Calculations on trigonal Rh2In3 [P-3m1, no. 164] with PET-OMAD-S (machine-learned potential) yield a C44 of 41.27 GPa, a Poisson's ratio (Voigt–Reuss–Hill average) of 0.332, a vL (polycrystal) of 4.385 km s⁻¹, a transverse sound velocity vt of the polycrystalline aggregate of 2.201 km s⁻¹ and a ΘD (elastic) of 275.9 K.

With DFT (PBEsol), we obtain for cubic ScIrBi [F-43m, no. 216] a C44 of 39.04 GPa, a Poisson's ratio (Voigt–Reuss–Hill average) of 0.340, a vL (polycrystal) of 3.974 km s⁻¹, a transverse sound velocity vt of the polycrystalline aggregate of 1.958 km s⁻¹ and a ΘD (elastic) of 233.9 K.